Computed values

Y2Ir4GaGe3 [P-4m2], neutral V(Y), periodic cell with 30 atoms by PBEsol => electronic DOS in a window of about ±0.4 eV centered on the Fermi energy 0.451 states/eV per atom